Crystal; Space group; System; experimental value; Method; Computed E_g [eV]
monoclinic Cd2 In1 Li1 Se1 Te3; Cm; -; -; GGA-PBEsol; 1.01
hcp Cd; P63/mmc; -1.5% uniaxial strain along [11-20]; unstrained Cd (P63/mmc): band gap 0 eV (a metal, no gap); GGA-PBEsol; 0.00
tetragonal Cu1 Ni1 Sn4; P4/mmm; -; -; r²SCAN; 0.00
SrCd5Se6; C2/m; -; -; HSE; 1.32
hexagonal Co1 Si1 V1; P-62m; -; -; HSE; 0.00
Sc2AlN3; Immm; +3.6% uniaxial strain along [010]; -; TPSS; 0.64
monoclinic Br3 Cl1 Cs2 Hg1; Cm; -; -; EV93; 2.49
hexagonal Cu1 In1 Sc1; P6_3/mmc; -; -; SCAN+rVV10; 0.00
hexagonal Mn5 Rh1; P-62m; -; -; LAK; 0.00
Sc2C; P63mc; -; -; HSE; 0.00
LT-zirconium(IV) molybdate; -; (001) biaxial strain, ε_∥ = +1.6%, ε_⊥ = 0; -; B1WC; 4.63
YAlO3; P3m1; -1% biaxial strain in the (0001) plane; -; DD-r²SCANH; 5.76